Relaxed structures from a DFT study of a Si vacancy near the interface of HfO2/SiO2 on Si(110)

They can include metastable forms and reference structures, such as a clean host or a free molecule. Learned potentials proposed many of the starting structures, and made any amorphous part.

A periodic cell (H4Hf34O130Si121, charge -1, net moment 1 μB), relaxed in r2SCAN:
289
Lattice="10.8885 0 0 0 11.549 0 -0.6497 0.8591 35.8661" pbc="T T T"
Si 2.399 5.853 0.18
Si 8.021 5.992 0.287
Si 1.171 7.908 0.331
Si 6.715 7.97 0.273
Si 2.54 9.862 0.261
Si 7.91 10.032 0.349
Si 6.759 3.955 0.355
Si 6.499 0.369 0.528
Si 8.103 2.042 0.526
Si 2.587 2.134 0.476
Si 1.104 3.937 0.531
Si 1.229 0.226 0.566
Si 3.926 5.96 2.088
Si 5.303 7.906 2.193
Si 3.884 9.796 2.234
Si 5.353 4.063 2.28
Si 9.331 5.972 2.284
Si 10.717 7.912 2.299
Si 9.32 9.853 2.29
Si 5.182 0.201 2.406
Si 9.436 2.09 2.428
Si 3.932 2.174 2.385
Si 10.695 4.049 2.442
Si 10.773 0.162 2.465
Si 2.597 5.979 4.127
Si 6.65 4.066 4.243
Si 7.995 5.995 4.221
Si 1.19 7.883 4.225
Si 6.608 7.888 4.177
Si 2.586 9.775 4.226
Si 7.977 9.812 4.237
Si 1.261 0.173 4.324
Si 6.615 0.195 4.271
Si 7.981 2.115 4.27
Si 2.55 2.155 4.286
Si 1.213 4.08 4.299
Si 3.91 5.965 6.12
Si 9.349 5.979 6.143
Si 5.241 0.214 6.186
Si 10.722 0.19 6.173
Si 9.375 2.134 6.18
Si 3.865 2.171 6.233
Si 5.29 4.055 6.17
Si 10.726 4.082 6.201
Si 5.329 7.843 6.152
Si 10.743 7.883 6.17
Si 3.97 9.786 6.161
Si 9.361 9.803 6.16
Si 1.231 0.219 8.045
Si 8.006 2.103 8.109
Si 2.42 2.264 8.144
Si 6.681 4.051 8.086
Si 2.534 5.947 8.079
Si 6.712 7.781 8.081
Si 1.25 7.924 8.078
Si 2.599 9.845 8.08
Si 7.976 9.766 8.085
Si 6.628 11.728 8.082
Si 8.197 5.872 8.187
Si 0.93 4.205 8.277
Si 10.7 11.621 9.871
Si 9.397 1.998 10.006
Si 3.838 2.185 10.029
Si 5.315 4.035 10.013
Si 9.939 5.538 9.975
Si 3.901 5.931 10.042
Si -0.1 7.766 9.993
Si 5.279 7.857 9.957
Si 9.361 9.69 9.988
Si 3.943 9.824 10.039
Si 5.244 11.785 9.987
Si 8.291 5.885 11.693
Si 6.806 7.775 11.729
Si 1.134 11.771 11.741
Si 2.208 2.319 11.773
Si 6.889 4.015 11.805
Si 1.282 7.903 11.888
Si 8.023 9.79 11.935
Si 6.66 11.771 11.865
Si 8.133 2.045 11.985
Si 0.778 4.244 12.001
Si 2.522 5.939 12.004
Si 2.547 9.879 11.978
Si 3.721 2.419 13.522
Si 5.371 4.101 13.508
Si 5.087 0.5 13.578
Si 5.458 7.983 13.626
Si 4.157 9.926 13.723
Si -0.132 11.714 13.686
Si 4.084 6.022 13.785
Si 9.298 5.977 13.805
Si -0.068 7.779 13.776
Si 9.496 9.687 13.827
Si 9.255 1.925 14.114
Si 10.508 4.011 14.168
O 1.24 11.824 14.663
H 8.25 6.256 14.831
H 5.743 0.85 14.852
O 6.405 8.324 14.933
O 3.235 2.819 15.092
O 5.613 3.919 15.185
O 0.839 7.823 15.194
O 3.534 5.508 15.297
O 8.785 9.367 15.302
O 8.252 1.497 15.4
O 3.93 9.666 15.359
O 0.3 4.218 15.703
Si 4.088 4.038 15.816
Si 7.288 9.249 15.904
O 6.83 10.808 16.058
Si 1.265 11.531 16.233
O 0.432 10.16 16.448
Si 7.605 0.593 16.593
Si 0.937 8.627 16.576
Si 3.477 9.906 16.866
O 2.728 11.348 16.888
O 0.527 1.16 17.002
Si -0.111 4.499 17.216
O 2.442 8.685 17.181
O 7.183 8.531 17.344
O 4.027 3.916 17.417
O 9.427 5.396 17.366
O 6.525 1.417 17.515
O 8.763 11.642 17.631
O -0.011 8 17.703
O 1.078 5.243 18.041
O 10.413 3.169 18.066
O 4.542 9.934 18.095
Si 0.479 1.926 18.394
O 7.059 5.894 18.633
Si 8.651 5.768 18.707
O 1.936 2.315 19.012
Si 6.512 1.807 19.093
O 8.984 7.346 19.162
Hf 6.852 7.948 19.155
Si 10.491 8.005 19.246
O 7.309 3.17 19.338
Hf 3.644 3.718 19.326
Hf 9.118 11.139 19.48
O -0.104 1.004 19.634
Si 1.254 5.548 19.639
Si 4.223 9.491 19.64
O 5.001 2.065 19.738
O 4.771 7.912 19.655
O 2.843 5.594 19.876
O 7.711 9.626 19.886
O 7.256 0.62 19.966
O 0.576 6.982 20.03
O 10.38 9.448 19.974
O 8.999 5.002 20.095
O 2.725 9.803 20.113
O 0.586 4.364 20.512
O 5.024 4.778 20.483
Hf 6.997 4.558 20.718
O 5.218 10.132 20.744
O 6.691 6.723 21.009
Hf 1.608 1.48 21.065
O 2.996 2.969 21.135
Hf 4.475 6.635 21.391
O 9.032 11.3 21.529
Hf 6.907 10.769 21.594
O 3.174 12.038 21.772
Hf 10.089 4.679 21.934
Hf 4.588 2.111 21.964
O 3.08 7.967 22.01
O 0.722 11.21 21.99
O 6.387 3.066 22.055
O 9.534 7.448 22.093
Hf 2.483 10.004 22.122
Hf 9.984 9.437 22.225
O 8.063 5.03 22.536
O 7.787 9.219 22.601
O 5.654 12.016 22.622
O 9.444 2.886 22.687
O 1.013 2.17 22.827
O 3.397 5.58 22.795
Hf 7.718 7.132 22.807
O 0.939 8.789 22.938
O 0.513 5.562 23.009
O 5.593 7.409 23.098
Hf 10.134 0.884 23.221
Hf 1.781 6.992 23.449
O 3.755 2.889 23.721
Hf 7.575 2.92 23.744
O 3.777 10.029 23.745
O 8.229 0.984 23.885
O 9.789 10.498 23.89
O 5.973 4.688 24.444
Hf 4.007 4.83 24.525
Hf 4.869 8.501 24.61
O 6.276 10.136 24.625
Hf 4.962 11.688 24.568
Hf 1.899 2.297 24.737
O 6.047 1.882 24.794
O 8.327 6.737 24.752
O 3.321 7.136 24.836
O 0.179 1.152 25.007
O 3.12 0.772 25.255
O 2.071 4.279 25.264
O 0.677 6.819 25.367
Hf 8.269 10.55 25.396
O 7.954 3.528 25.645
Hf 7.143 5.456 26.011
O 5.857 7.092 25.995
O 9.703 9.227 25.999
Hf 9.787 7.347 26.121
O 8.864 12.039 26.479
O 3.885 5.417 26.642
O 4.497 9.245 26.594
O 5.256 11.814 26.632
Hf 6.443 2.349 26.738
Hf 1.742 5.678 26.796
O 1.589 2.055 26.884
Hf -0.116 12.076 27.046
O 7.361 9.841 27.064
O 4.395 2.571 27.183
O 8.568 6.146 27.332
Hf 3.246 0.801 27.41
O 6.226 4.28 27.403
O 1.729 10.844 27.373
Hf 4.448 7.345 27.452
O 0.133 4.677 27.564
O 2.434 7.549 27.605
Hf 5.718 10.211 27.914
O -0.144 7.428 27.992
Hf 1.108 9.047 28.264
Hf 4.39 4.184 28.419
O 6.807 1.644 28.518
O -0.444 1.765 28.48
O 2.451 4.559 28.471
O -0.515 10.461 28.466
Hf 1.028 3.049 28.704
O 5.344 8.507 28.932
Hf 9.762 5.68 28.98
O 4.892 6.065 29.022
O 4.287 11.444 29.015
O 2.622 1.836 29.264
O 8.245 4.624 29.726
O 8.022 11.29 29.655
Si 9.493 10.639 29.827
Si 7.299 1.16 29.967
O 0.186 4.348 30.129
O 1.725 8.976 30.073
O 4.676 3.297 30.309
O 9.202 9.166 30.321
Hf 4.094 1.144 30.596
O 8.335 2.192 30.626
Hf 5.346 7.219 30.633
O 9.734 6.741 30.653
O 6.02 0.915 30.917
O -0.49 11.482 30.86
O 7.214 7.539 31.032
Si 8.165 3.743 31.072
Si 8.775 7.902 31.209
O 3.982 8.404 31.364
Si 2.386 8.484 31.488
O 0.417 2.309 31.618
Si 0.048 3.896 31.701
Si 5.181 4.043 31.716
O 4.818 5.592 31.704
O 6.78 3.899 31.88
O 1.796 7.029 31.884
Si -0.236 0.894 32.12
O 9.384 4.083 32.108
O 3.28 11.762 32.115
O 1.105 4.653 32.656
O 1.981 9.499 32.666
O 4.415 3.092 32.809
O 8.981 8.344 32.751
O 9.273 1.114 32.926
Si 2.268 11.017 33.141
O 0.848 11.778 33.095
Si 1.284 6.197 33.167
O -0.191 6.628 33.63
Si 9.577 7.683 34.082
Si 4.355 3.049 34.448
Si 8.965 1.154 34.509
O 2.266 6.42 34.456
O 2.74 10.939 34.697
O 8.139 2.493 34.918
O 2.811 3.061 34.925
O 5.123 4.401 34.938
O 8.422 6.883 34.877
H 5.164 8.803 34.945
O 8.194 11.328 34.907
O 5.039 1.68 34.995
O -0.626 8.833 34.99
O -0.497 1.271 35.219
H -0.475 4.622 35.244

A periodic cell (H4Hf34O130Si121, charge -1, net moment 1 μB), relaxed in r2SCAN:
289
Lattice="10.8885 0 0 0 11.549 0 -0.6497 0.8591 35.8661" pbc="T T T"
Si 2.38 5.894 0.185
Si 6.744 4.007 0.35
Si 8.002 6.049 0.263
Si 1.155 7.954 0.326
Si 6.696 8.028 0.27
Si 2.52 9.911 0.26
Si 7.895 10.086 0.366
Si 6.487 0.424 0.548
Si 8.09 2.098 0.535
Si 2.571 2.183 0.491
Si 1.213 0.278 0.569
Si 1.084 3.983 0.552
Si 3.911 6.014 2.089
Si 5.279 7.969 2.186
Si 3.866 9.86 2.231
Si 5.338 4.118 2.279
Si 9.314 6.031 2.257
Si 10.701 7.972 2.294
Si 9.301 9.914 2.304
Si 5.166 0.263 2.423
Si 3.913 2.234 2.4
Si 9.414 2.151 2.446
Si 10.752 0.224 2.467
Si 10.673 4.109 2.46
Si 2.584 6.04 4.128
Si 6.63 4.124 4.244
Si 7.963 6.062 4.176
Si 1.183 7.95 4.215
Si 6.583 7.959 4.166
Si 2.57 9.85 4.223
Si 7.954 9.881 4.249
Si 1.238 0.24 4.326
Si 6.59 0.27 4.295
Si 2.528 2.219 4.301
Si 7.968 2.178 4.297
Si 1.194 4.147 4.317
Si 3.897 6.026 6.12
Si 9.326 6.056 6.076
Si 5.288 7.928 6.133
Si 5.234 0.309 6.226
Si 10.714 0.257 6.185
Si 9.356 2.193 6.221
Si 5.273 4.11 6.176
Si 10.686 4.154 6.209
Si 10.731 7.952 6.152
Si 3.956 9.88 6.156
Si 9.349 9.87 6.162
Si 3.82 2.254 6.266
Si 1.208 0.287 8.072
Si 6.657 0.268 8.108
Si 6.677 4.069 8.082
Si 2.527 6.031 8.078
Si 8.085 5.972 8.053
Si 6.659 7.879 8.052
Si 1.254 8.012 8.051
Si 7.969 9.838 8.085
Si 2.6 9.922 8.079
Si 8.087 2.175 8.222
Si 2.366 2.344 8.201
Si 0.863 4.355 8.304
Si 9.825 5.721 9.68
Si -0.115 7.873 9.939
Si 10.68 11.732 9.902
Si 3.847 2.181 10.041
Si 5.314 4.038 10.01
Si 3.894 5.929 10.037
Si 5.278 7.858 9.962
Si 3.946 9.826 10.037
Si 9.367 9.789 9.979
Si 5.251 11.784 9.992
Si 9.58 2.244 10.129
Si 8.354 5.812 11.596
Si 6.856 7.729 11.697
Si 6.91 3.977 11.783
Si 1.157 11.694 11.751
Si 2.321 2.183 11.863
Si 1.265 7.834 11.854
Si 8.033 9.766 11.924
Si 6.668 11.736 11.866
Si 8.139 1.994 11.974
Si 2.472 5.847 11.97
Si 2.553 9.8 11.97
Si 0.851 3.998 12.057
Si 5.413 4.083 13.507
Si 5.142 0.409 13.611
Si 3.833 2.338 13.581
Si 5.485 7.916 13.596
Si 9.345 5.907 13.72
Si 4.064 5.966 13.749
Si 4.171 9.851 13.71
Si -0.126 11.674 13.684
Si -0.065 7.741 13.754
Si 9.502 9.647 13.82
Si 9.234 1.868 14.106
Si 10.514 3.927 14.162
H 8.238 6.167 14.689
O 1.242 11.799 14.663
H 5.823 0.701 14.881
O 6.415 8.264 14.916
O 3.326 2.77 15.133
O 5.667 3.953 15.188
O 0.832 7.774 15.179
O 3.537 5.472 15.277
O 8.792 9.306 15.292
O 3.938 9.57 15.342
O 8.253 1.432 15.403
O 0.295 4.17 15.695
Si 4.14 4.031 15.825
Si 7.299 9.176 15.902
O 6.85 10.732 16.102
Si 1.281 11.484 16.227
O 0.442 10.115 16.431
Si 7.616 0.535 16.605
Si 0.935 8.578 16.562
Si 3.486 9.835 16.847
O 2.752 11.284 16.858
O 0.558 1.107 17.017
Si -0.11 4.456 17.21
O 2.439 8.626 17.171
O 7.193 8.441 17.331
O 4.078 3.926 17.428
O 9.428 5.353 17.362
O 6.535 1.367 17.52
O 8.787 11.608 17.638
O -0.018 7.963 17.692
O 1.079 5.203 18.032
O 10.424 3.124 18.06
O 4.547 9.869 18.08
Si 0.499 1.89 18.396
O 7.065 5.848 18.647
Si 8.658 5.729 18.707
O 1.955 2.291 19.01
Si 6.522 1.773 19.094
O 8.99 7.306 19.163
Hf 6.86 7.91 19.157
Si 10.496 7.968 19.238
O 7.315 3.139 19.335
Hf 3.662 3.693 19.326
Hf 9.137 11.107 19.484
O -0.084 0.975 19.642
Si 1.262 5.511 19.63
Si 4.228 9.452 19.632
O 5.013 2.032 19.742
O 4.778 7.875 19.663
O 2.85 5.559 19.867
O 7.721 9.596 19.869
O 7.271 0.591 19.969
O 0.584 6.946 20.019
O 10.391 9.412 19.97
O 9.013 4.964 20.096
O 2.734 9.773 20.109
O 0.596 4.329 20.509
O 5.032 4.748 20.496
Hf 7.008 4.528 20.717
O 5.226 10.106 20.726
O 6.702 6.692 21.012
Hf 1.621 1.46 21.068
O 3.009 2.945 21.138
Hf 4.487 6.608 21.399
O 9.041 11.269 21.53
Hf 6.912 10.74 21.582
O 3.185 12.013 21.772
Hf 10.102 4.648 21.933
Hf 4.6 2.087 21.968
O 3.089 7.942 22.01
O 0.732 11.185 21.992
O 6.402 3.036 22.056
O 9.546 7.421 22.092
Hf 2.494 9.979 22.119
Hf 9.993 9.409 22.223
O 8.076 5.002 22.538
O 7.792 9.19 22.586
O 5.665 11.985 22.619
O 9.456 2.854 22.683
O 1.024 2.146 22.831
O 3.402 5.557 22.8
Hf 7.729 7.107 22.804
O 0.949 8.766 22.936
O 0.523 5.536 23.008
O 5.602 7.389 23.098
Hf 10.146 0.856 23.221
Hf 1.789 6.97 23.449
O 3.76 2.869 23.724
Hf 7.59 2.897 23.742
O 3.79 10.009 23.742
O 8.245 0.961 23.897
O 9.792 10.468 23.888
O 5.979 4.677 24.441
Hf 4.012 4.809 24.53
Hf 4.879 8.481 24.611
O 6.291 10.116 24.626
Hf 4.976 11.665 24.569
Hf 1.908 2.277 24.74
O 6.053 1.866 24.782
O 8.334 6.734 24.752
O 3.327 7.122 24.836
O 0.188 1.124 25.008
O 3.132 0.751 25.258
O 2.075 4.261 25.269
O 0.68 6.804 25.366
Hf 8.282 10.539 25.399
O 7.958 3.514 25.643
Hf 7.15 5.445 26.006
O 5.862 7.079 25.997
O 9.729 9.227 26.014
Hf 9.795 7.343 26.122
O 8.865 12.027 26.491
O 3.885 5.409 26.645
O 4.509 9.236 26.596
O 5.279 11.808 26.636
Hf 6.439 2.342 26.729
Hf 1.746 5.668 26.797
O 1.591 2.039 26.884
Hf -0.111 12.064 27.05
O 7.372 9.812 27.058
O 4.389 2.566 27.166
O 8.576 6.137 27.328
Hf 3.253 0.788 27.408
O 6.222 4.277 27.391
O 1.733 10.833 27.378
Hf 4.453 7.335 27.455
O 0.138 4.664 27.565
O 2.44 7.543 27.61
Hf 5.735 10.197 27.915
O -0.135 7.414 27.99
Hf 1.109 9.039 28.265
Hf 4.394 4.172 28.416
O 6.782 1.692 28.533
O -0.439 1.754 28.485
O 2.454 4.549 28.472
O -0.513 10.456 28.474
Hf 1.028 3.042 28.703
O 5.358 8.494 28.935
Hf 9.765 5.674 28.979
O 4.893 6.053 29.024
O 4.295 11.433 29.012
O 2.626 1.826 29.257
O 7.995 11.307 29.604
O 8.243 4.625 29.724
Si 9.455 10.634 29.807
Si 7.284 1.173 29.964
O 0.186 4.343 30.132
O 1.71 8.976 30.081
O 4.663 3.289 30.315
O 9.113 9.159 30.265
Hf 4.09 1.135 30.591
O 8.329 2.192 30.629
O 9.733 6.752 30.64
Hf 5.339 7.208 30.637
O 6.017 0.911 30.924
O -0.555 11.465 30.873
Si 8.156 3.745 31.071
O 7.204 7.501 31.073
Si 8.761 7.903 31.196
O 3.971 8.397 31.358
Si 2.377 8.483 31.494
O 0.397 2.302 31.616
Si 0.038 3.892 31.704
Si 5.167 4.041 31.718
O 4.797 5.588 31.704
O 6.768 3.902 31.873
O 1.78 7.03 31.89
Si -0.272 0.892 32.117
O 9.374 4.087 32.107
O 3.254 11.772 32.108
O 1.084 4.656 32.667
O 9.014 8.39 32.717
O 1.986 9.497 32.678
O 4.402 3.104 32.822
O 9.248 1.142 32.934
Si 2.245 11.026 33.136
O 0.813 11.76 33.082
Si 1.263 6.203 33.174
O -0.212 6.64 33.636
Si 9.569 7.721 34.063
Si 8.956 1.203 34.519
Si 4.338 3.087 34.459
O 2.242 6.438 34.464
O 2.716 10.978 34.694
O 8.383 6.947 34.838
O 8.132 2.541 34.932
O 2.796 3.111 34.94
O 5.109 4.442 34.936
H 5.15 8.876 34.938
O 8.191 11.378 34.933
O 5.02 1.722 35.017
O -0.634 8.866 34.977
O -0.494 1.331 35.207
H -0.503 4.667 35.271

A periodic cell (H4Hf34O130Si121), relaxed in r2SCAN:
289
Lattice="10.8885 0 0 0 11.549 0 -0.6497 0.8591 35.8661" pbc="T T T"
Si 2.392 5.863 0.203
Si 1.169 7.922 0.349
Si 6.715 7.985 0.306
Si 2.539 9.876 0.281
Si 6.757 3.973 0.398
Si 8.02 6.009 0.36
Si 7.904 10.053 0.377
Si 2.583 2.156 0.51
Si 1.231 0.243 0.598
Si 6.491 0.391 0.559
Si 8.1 2.06 0.562
Si 1.094 3.955 0.577
Si 3.92 5.974 2.117
Si 5.303 7.916 2.225
Si 5.352 4.083 2.324
Si 10.716 7.925 2.325
Si 3.88 9.808 2.264
Si 9.325 9.867 2.314
Si 5.171 0.218 2.438
Si 3.925 2.197 2.423
Si 9.323 5.991 2.38
Si 10.768 0.183 2.496
Si 9.43 2.108 2.466
Si 10.688 4.068 2.493
Si 2.589 5.997 4.154
Si 6.611 7.9 4.21
Si 2.563 9.799 4.249
Si 6.623 0.197 4.286
Si 7.975 2.128 4.306
Si 2.543 2.177 4.323
Si 6.656 4.086 4.286
Si 8.005 6.008 4.35
Si 1.178 7.897 4.257
Si 7.983 9.82 4.255
Si 1.249 0.198 4.357
Si 1.197 4.106 4.354
Si 3.911 5.989 6.139
Si 5.285 7.897 6.147
Si 5.269 0.212 6.203
Si 10.712 0.202 6.209
Si 9.362 2.144 6.225
Si 3.93 2.161 6.221
Si 5.3 4.084 6.204
Si 10.723 7.897 6.202
Si 3.928 9.816 6.186
Si 9.351 9.819 6.187
Si 10.705 4.088 6.266
Si 9.333 6.003 6.342
Si 1.214 0.207 8.085
Si 6.652 0.218 8.102
Si 2.542 2.149 8.127
Si 6.644 4.077 8.149
Si 2.554 5.978 8.096
Si 1.189 7.897 8.117
Si 6.624 7.893 8.079
Si 2.555 9.818 8.117
Si 7.988 9.817 8.12
Si 8.011 2.152 8.161
Si 1.167 4.081 8.19
Si 8.006 6.002 8.358
Si -0.171 11.734 9.948
Si 3.887 2.137 10.049
Si 3.904 5.936 10.042
Si 5.228 7.893 9.958
Si 9.386 9.815 10.023
Si 5.272 11.758 9.995
Si 9.414 2.134 10.079
Si 5.283 4.03 10.059
Si 10.7 4.105 10.141
Si -0.143 7.885 10.059
Si 3.911 9.858 10.059
Si 9.316 6.02 10.483
Si 6.911 4.227 11.735
Si 6.744 7.843 11.705
Si 2.4 2.157 11.885
Si 1.323 7.927 11.892
Si 1.135 11.746 11.854
Si 6.662 11.766 11.87
Si 8.002 2.142 11.951
Si 2.568 5.962 12.013
Si 8.071 9.79 11.975
Si 2.588 9.871 12.028
Si 1.077 4.07 12.122
Si 9.348 6.021 12.968
Si 5.463 4.115 13.494
Si 3.879 2.366 13.608
H 8.027 6.329 13.577
Si 5.513 7.923 13.63
Si 5.19 0.438 13.652
Si -0.072 7.748 13.71
Si -0.215 11.833 13.745
Si 4.107 5.994 13.808
Si 4.216 9.88 13.756
Si 9.54 9.704 13.891
Si 10.353 4.06 13.958
Si 9.085 1.974 14.052
O 0.979 0.696 14.863
H 5.883 0.819 14.886
O 6.508 8.278 14.883
O 3.36 2.816 15.137
O 5.72 3.975 15.175
O 0.735 7.528 15.173
O 3.59 5.498 15.325
O 8.832 9.334 15.348
O 8.2 1.527 15.407
O 4.044 9.473 15.358
O 0.085 4.463 15.452
Si 4.207 4.051 15.85
Si 7.316 9.219 15.916
O 0.603 9.996 15.948
O 6.855 10.779 16.043
Si 1.253 11.448 16.222
Si 0.938 8.497 16.445
Si 7.572 0.591 16.605
O 2.793 11.263 16.651
Si 3.478 9.801 16.816
Si -0.183 4.478 17.035
O 2.419 8.589 17.104
O 9.31 5.251 17.349
O 7.137 8.506 17.339
O 4.141 3.912 17.439
O 0.537 0.551 17.486
O 6.477 1.395 17.521
O 10.565 2.976 17.62
O -0.081 8.157 17.629
O 8.734 11.659 17.634
O 0.965 5.234 17.893
O 4.482 9.887 18.083
Si 0.483 1.847 18.423
O 7.01 5.904 18.639
Si 8.599 5.745 18.688
O 1.936 2.298 18.995
Si 6.485 1.806 19.101
O 8.971 7.331 19.088
Hf 6.835 7.957 19.176
Si 10.461 8.032 19.181
O 7.265 3.185 19.317
Hf 3.642 3.718 19.334
Si 1.184 5.511 19.502
Hf 9.123 11.183 19.494
Si 4.194 9.478 19.645
O 2.767 5.53 19.73
O 4.751 7.905 19.676
O -0.231 1.221 19.778
O 4.986 2.049 19.768
O 0.555 6.969 19.892
O 7.713 9.646 19.86
O 7.256 0.636 19.968
O 10.361 9.457 19.953
O 8.954 5 20.083
O 2.702 9.806 20.123
O 0.506 4.337 20.388
O 4.985 4.816 20.502
Hf 6.961 4.563 20.721
O 5.212 10.142 20.711
O 6.697 6.737 21.014
Hf 1.577 1.524 21.099
O 2.98 2.987 21.144
Hf 4.5 6.672 21.448
O 9.009 11.298 21.537
Hf 6.894 10.771 21.585
O 3.144 12.055 21.8
Hf 10.076 4.648 21.893
Hf 4.567 2.111 21.984
O 3.078 7.983 22.021
O 0.699 11.226 21.989
O 6.365 3.076 22.058
O 9.533 7.458 22.071
Hf 2.466 10.022 22.134
Hf 9.971 9.444 22.215
O 8.065 5.032 22.525
O 7.766 9.213 22.576
O 5.645 12.013 22.623
O 9.419 2.875 22.674
O 3.386 5.588 22.792
Hf 7.733 7.134 22.81
O 0.988 2.203 22.855
O 0.516 5.555 22.931
O 0.927 8.795 22.93
O 5.597 7.414 23.11
Hf 10.114 0.887 23.237
Hf 1.761 6.989 23.439
O 3.734 2.899 23.733
Hf 7.56 2.927 23.747
O 3.77 10.036 23.752
O 8.219 0.993 23.912
O 9.761 10.489 23.886
O 5.96 4.704 24.443
Hf 3.992 4.842 24.534
Hf 4.855 8.507 24.626
O 6.275 10.134 24.634
Hf 4.963 11.689 24.579
O 6.028 1.895 24.793
Hf 1.89 2.299 24.761
O 8.322 6.758 24.757
O 3.308 7.135 24.829
O 0.174 1.136 25.018
O 3.121 0.775 25.27
O 2.055 4.285 25.273
O 0.656 6.805 25.349
Hf 8.267 10.547 25.417
O 7.941 3.538 25.645
Hf 7.133 5.465 26.016
O 5.843 7.096 26.002
O 9.726 9.246 26.023
Hf 9.783 7.361 26.128
O 8.854 12.035 26.502
O 4.489 9.25 26.602
O 5.269 11.821 26.643
Hf 6.432 2.357 26.743
O 3.869 5.423 26.651
Hf 1.724 5.683 26.806
O 1.579 2.053 26.896
O 7.358 9.815 27.073
Hf -0.124 12.067 27.064
O 4.385 2.573 27.194
O 8.562 6.155 27.335
Hf 3.241 0.803 27.42
O 6.209 4.292 27.401
O 1.72 10.845 27.391
Hf 4.436 7.346 27.464
O 0.121 4.673 27.577
O 2.424 7.556 27.607
Hf 5.717 10.208 27.922
O -0.139 7.42 27.992
Hf 1.101 9.05 28.279
Hf 4.379 4.186 28.43
O 6.805 1.685 28.534
O -0.447 1.758 28.499
O 2.44 4.56 28.476
O 10.366 10.452 28.502
Hf 1.016 3.051 28.717
O 5.329 8.511 28.943
Hf 9.752 5.687 28.988
O 4.876 6.067 29.035
O 4.285 11.444 29.021
O 2.617 1.839 29.271
O 8.016 11.31 29.649
O 8.238 4.631 29.737
Si 9.479 10.649 29.855
Si 7.295 1.178 29.975
O 0.181 4.358 30.143
O 1.714 8.975 30.091
O 4.657 3.303 30.332
O 9.167 9.194 30.39
Hf 4.088 1.146 30.601
Hf 5.33 7.225 30.644
O 8.33 2.201 30.651
O 9.725 6.759 30.657
O 6.015 0.925 30.923
O -0.508 11.498 30.888
O 7.198 7.531 31.049
Si 8.156 3.755 31.086
Si 8.756 7.9 31.237
O 3.971 8.413 31.386
Si 2.376 8.496 31.51
O 0.409 2.324 31.638
Si 0.039 3.91 31.715
Si 5.17 4.055 31.732
O 4.801 5.602 31.72
O 6.769 3.914 31.891
O 1.783 7.045 31.921
Si -0.244 0.911 32.142
O 9.376 4.1 32.122
O 3.274 11.782 32.135
O 1.095 4.662 32.678
O 1.974 9.517 32.685
O 4.414 3.121 32.847
O 8.943 8.303 32.796
O 9.271 1.138 32.961
O 0.84 11.796 33.122
Si 1.279 6.201 33.195
Si 2.26 11.036 33.156
O -0.192 6.626 33.683
Si 9.573 7.679 34.126
Si 8.963 1.174 34.539
Si 4.352 3.08 34.479
O 2.263 6.417 34.489
O 2.731 10.955 34.719
O 8.187 11.35 34.94
O 5.032 1.709 35.033
O 8.14 2.512 34.961
O 2.809 3.093 34.966
O 5.119 4.428 34.986
O 8.452 6.889 34.982
H 5.166 8.803 34.979
O -0.624 8.851 35.008
O -0.503 1.283 35.261
H -0.501 4.631 35.305
